Within r²SCAN+rVV10, a 2-atom Pt cluster on Si(111), with one H on each top Si atom (lowest form found, including any reaction with the surface) (remark: it reacts with the surface, and a lower structure may well be missing) is found to have a shortest distance to a surface H atom of 1.81 Å. Ru_5/β-Si₃N₄(10-10), NH₂ density 4.5 nm⁻², NH density 4.5 nm⁻² (energetically best arrangement flat on the substrate) was studied in r²SCAN+rVV10 (remark: the flat form isn't level), where its shortest distance to a surface H atom equals 2.04 Å, its net Bader charge on the cluster equals 0.01 e, its net Hirshfeld spin moment on the cluster equals 3.8 μB and its adhesion energy against the free cluster frozen in this shape (positive if bound) equals 4.03 eV.